DFT results

Q: What does HSE06 give for Cd₂Si₂SbAs₃ (C2)?
A: The calculated band gap Eg is 1.17 eV.

Q: What does SevenNet-0 (machine-learned potential) give for TlMnVCl₆ (P312)?
A: The average volume per atom is 28.2 Å³/atom.

Q: What does PBEsol give for the (110) surface of RuIrCuAl (P4mm) (10.1 Å film)?
A: The N(E) within ~0.2 eV of EF is 0.815 states/eV per atom.

Q: What does HISS give for MnFe₃PtNi₃ (Cm) (remark: not the ground state)?
A: The calculated band gap Eg is 0.00 eV.

Q: What does optB88-vdW give for neutral H in an interstitial position (Hᵢ) in La₃Ru₂ (R3̄c) (30-atom cell) (remark: doubtful: the cells may differ in a second way, such as a distortion that only some of them made, so their differences needn't come from the stated change)?
A: The N(E) within ~0.4 eV of EF is 0.603 states/eV per atom.

Q: What does r2SCAN give for Sc at the Ti position (ScTi) in Ag₂CuTiS₄ (I4̄2m) (1 in 4)?
A: The N(E) within ~0.4 eV of EF is 0.622 states/eV per atom.

Q: What does rSCAN give for Cs₂SnCl₄I₂ (I4/mmm)?
A: The effective mass of electrons is 0.50 m₀.

Q: What does HSE06 give for Ba₄SSe₃ (Pmmm)?
A: The E_f is -2.29 eV/atom.

Task: estimate the PBEsol+SOC result for UBi₂(100) surface (P4/nmm) (11.0 Å film) (remark: not the ground state; doubtful: the cells may differ in a second way, such as a distortion that only some of them made, so their differences needn't come from the stated change).
Answer: surface energy γ 0.93 J m⁻²

Task: estimate the r2SCAN result for RbNaS(100) surface (P4/nmm) (7.0 Å film).
Answer: electron affinity (EA) 1.64 eV

Q: What does HSE06 give for a (110) film of BeGeN2 (about 7 Å thick (on the ordered crystal's own axes))?
A: The electron affinity (EA) is 3.57 eV.

Task: estimate the SevenNet-l3i5 (machine-learned potential) result for FeAs₄(001) surface (C2/m) (4.6 Å film).
Answer: surface energy γ 0.75 J m⁻²

Q: What does PBEsol give for ReFe₂Al₃ (P2/m)?
A: The length of lattice vector a is 4.199 angstrom, the b-axis length is 2.856 angstrom, the c-axis length is 6.585 angstrom, the theoretical density is 8.408 g/cc, the average nearest-neighbor distance is 2.473 angstrom and the mean nearest-neighbour (NN) distance of rhenium for a coordination number of 14 is 2.721 angstrom.

Task: estimate the r2SCAN result for Au3O4 (P21/c).
Answer: N(E) within ~0.4 eV of EF 0.363 states/eV per atom

Task: estimate the PBEsol result for the (001) surface of Na3Ca2BiO6 (Fddd) (14.9 Å film).
Answer: electron affinity (EA) 2.66 eV

Q: What does B3LYP give for TaVO5 (P4/nmm)?
A: The calculated widest band gap in the vicinity of the Fermi level is 3.458 eV and the calculated electronic gap between occupied and empty levels is 3.458 eV.

Task: estimate the MACE-MPA-0 (machine-learned potential) result for Ti2InAl (P4/mmm).
Answer: incompressibility 110 GPa

Task: estimate the TASK result for a neutral Sb vacancy (4-fold site) in RbMg4Sb3 (P4/mmm) (32-atom cell) (remark: doubtful).
Answer: total spin magnetic moment of the cell 0.992 Bohr magnetons

Q: What does r2SCAN give for Ga₃NPAs (P3m1)?
A: The length of lattice vector a is 3.701 angstrom and the c-axis length is 18.13 angstrom.

Task: estimate the PBEsol result for Ti at the Sn position (TiSn) in Ag₂InSnTe₄ (I4̄2m) (1 in 4).
Answer: N(E) within ~0.4 eV of EF 0.287 states/eV per atom, spin polarisation near the Fermi level 15.39 %, total spin magnetic moment of the cell 0.888 Bohr magnetons and highest spin moment of any atom 0.688 Bohr magnetons

Task: estimate the SCAN+rVV10 result for a neutral Sb vacancy defect (VSb) (site 2 of 4) in InAl₄AsSb₄ (R3m) (70-atom cell, from the pure elements) (remark: doubtful: it includes the strain energy of another functional's geometry).
Answer: ΔEf 2.78 eV

Task: estimate the r2SCAN result for Ca₂PF(010) surface (Pmmn) (10.6 Å film).
Answer: electron affinity (EA) 1.94 eV

Q: What does PBEsol give for Cs₄PtO₄ (C2/m) (remark: without LO-TO splitting)?
A: The highest-frequency Γ mode without LO–TO splitting is 636 cm^-1.

Q: What does HSE06 give for In₂SnTeO₈(010) surface (Cmmm) (10.5 Å film)?
A: The calculated minimum vertical band gap is 2.773 eV.

Q: What does BLYP give for LaYS₂(112̄0) surface (R3̄m) (3.9 Å film)?
A: The work function Φ is 1.79 eV.

Q: What does SevenNet-l3i5 (machine-learned potential) give for Si substituting for C in Hf2PbC (P63/mmc) (1 in 8)?
A: The substitution energy is 1.73 eV.

Q: What does HSE12s give for the (100) surface of Cs2SnCl2I2 (I4/mmm) (13.8 Å film)?
A: The electron affinity (EA) is 2.68 eV.

Q: What does HSE06 give for the (100) surface of Sr2CuFeO3S (P4/nmm) (7.7 Å film)?
A: The IP is 4.02 eV.

Task: estimate the r2SCAN result for a neutral Si-on-Ge antisite (site 2 of 2) in Sn2GeSi5 (P3m1) (64-atom cell).
Answer: avg. 1NN radial relaxation around the defect (+ outward, − inward) -0.032 angstrom and greatest distance moved by any host atom 0.038 angstrom

Q: What does r2SCAN give for Se substituting for Sc in rock-salt ScN (Fm-3m) (1 in 27)?
A: The length of lattice vector a is 4.495 angstrom, the average bond length at the dopant site (6 nearest neighbors) is 2.233 angstrom and the volume change per atom is -0.172 %.

Q: What does HSE06 give for Fe16InGa (C2/m) (remark: doubtful: it includes the strain energy of another functional's geometry)?
A: The Fe₈Ga–Fe₈In mixing energy (I4/mmm endmembers as reference) is 9.380 meV/atom.

Q: What does LDA give for Ag₂V₃S₆Te(101̄0) surface (P6̄2m) (14.1 Å film)?
A: The work function Φ is 4.93 eV.